Calculated properties

| formula | symmetry | system | theory | remark | result | measured |
|---|---|---|---|---|---|---|
| LiNbO3-type ZnGeO3 | R3c | -2.4% biaxial strain in (11-20), no Poisson relaxation | hybrid DFT (HSE06) | - | E_onset (α = 10 μm⁻¹) 5.684 eV; R(589 nm) 9.975 %; n(589 nm) 1.923; k at 589 nm 0.000; n(193 nm) 2.176; k at 193 nm 0.234 | - |
| Sr2Al2O5 | P4/mmm | - | hybrid DFT (HSE06) | - | E_onset (α = 10 μm⁻¹) 5.927 eV; R(589 nm) 8.326 %; n(589 nm) 1.811; k at 589 nm 0.000; n(193 nm) 2.059; k at 193 nm 0.261 | - |
| AuS2Cl | C2221 | +0.5% uniaxial strain along [100] | rev-vdW-DF2 | - | E_onset (α = 10 μm⁻¹) 1.297 eV; R(589 nm) 48.93 %; n(589 nm) 2.668; k at 589 nm 2.728; n(193 nm) 1.970; k at 193 nm 1.402 | - |
| InNbO4 | P2/c | +1.5% uniaxial strain along [010], other dimensions held | DFT (r2SCAN) | - | E_onset (α = 10 μm⁻¹) 4.161 eV; R(589 nm) 15.69 %; n(589 nm) 2.312; k at 589 nm 0.000; n(193 nm) 1.885; k at 193 nm 1.325 | - |
| chalcopyrite AgInSe2 | - | [001] axis strained uniaxially by +0.8% | evGW0@r2SCAN | - | E_onset (α = 10 μm⁻¹) 2.126 eV; R(589 nm) 25.23 %; n(589 nm) 2.938; k at 589 nm 0.457; n(193 nm) 2.430; k at 193 nm 1.619 | unstrained AgInSe2 (chalcopyrite, I-42d): refractive index = 2.62 (at 10600 nm) |
| InAl5P2As4 | P3m1 | (0001) biaxial strain, ε = -1.5% | r2SCAN+D3(BJ) | - | E_onset (α = 10 μm⁻¹) 3.082 eV; R(589 nm) 27.86 %; n(589 nm) 3.234; k at 589 nm 0.076; n(193 nm) 1.550; k at 193 nm 2.842 | - |
| Hg3BeS2Se2 | Cmm2 | - | DFT (PBEsol) | - | E_onset (α = 10 μm⁻¹) 1.817 eV; R(589 nm) 36.21 %; n(589 nm) 3.724; n(193 nm) 2.187; k at 193 nm 1.669 | - |
| CaHfPb2O6 | F-43m | - | hybrid DFT (HSE06) | - | E_onset (α = 10 μm⁻¹) 5.016 eV; R(589 nm) 13.38 %; n(589 nm) 2.154; k at 589 nm 0.000; n(193 nm) 2.170; k at 193 nm 1.261 | - |
| Mg4SSe2Te | Fmm2 | - | mBJ | - | E_onset (α = 10 μm⁻¹) 4.750 eV; R(589 nm) 12.87 %; n(589 nm) 2.119; k at 589 nm 0.000; n(193 nm) 2.380; k at 193 nm 1.712 | - |
| Ca2Ga2O5 | Ima2 | +2.4% uniaxial strain along [010] | DFT (PBEsol) | - | E_onset (α = 10 μm⁻¹) 4.280 eV; R(589 nm) 12.43 %; n(589 nm) 2.089; k at 589 nm 0.000; n(193 nm) 2.434; k at 193 nm 0.808 | - |
| CaNiF6 | R-3 | - | M06-2X | - | E_onset (α = 10 μm⁻¹) 8.612 eV; R(589 nm) 4.009 %; n(589 nm) 1.501; k at 589 nm 0.000; n(193 nm) 1.633; k at 193 nm 0.000 | - |
| MnTi3O8 | R-3m | - | hybrid DFT (HSE06) | - | E_onset (α = 10 μm⁻¹) 4.065 eV; R(589 nm) 17.93 %; n(589 nm) 2.469; k at 589 nm 0.000; n(193 nm) 2.307; k at 193 nm 1.812 | - |
| InSbSSe2 | P3m1 | +0.5% uniaxial strain along [11-20] | HSE06+D3(BJ) | - | E_onset (α = 10 μm⁻¹) 1.931 eV; R(589 nm) 45.65 %; n(589 nm) 4.978; k at 589 nm 0.950; n(193 nm) 1.046; k at 193 nm 1.922 | - |
| ZnTe | P4_2/mnm | +1.5% [110]/[001] shear strain | DFT (PBEsol) | - | E_onset (α = 10 μm⁻¹) 2.573 eV; R(589 nm) 29.68 %; n(589 nm) 3.375; k at 589 nm 0.240; n(193 nm) 1.234; k at 193 nm 2.359 | unstrained ZnTe (cubic, point group -43m, F-43m): refractive index = 2.93 (single crystal, at 690 nm) |
| SrPbZn2Cl8 | I-4 | - | hybrid DFT (HSE06) | - | E_onset (α = 10 μm⁻¹) 5.598 eV; R(589 nm) 9.570 %; n(589 nm) 1.896; k at 589 nm 0.000; n(193 nm) 2.250; k at 193 nm 1.034 | - |
| BaNiSe2O8 | R-3 | - | PBE0 | doubtful: the result may have an error that comes from the set-up or the analysis | E_onset (α = 10 μm⁻¹) 7.756 eV; R(589 nm) 7.120 %; n(589 nm) 1.728; n(193 nm) 1.955; k at 193 nm 0.002 | - |